orthorhombic Ga2S3 (space group No. 44), Ga-site vacancy, in the growth that favours it most by r2SCAN with HSE06 band edges (remark: further charges may be stable) → formation energy with Fermi level in mid gap 0.83 eV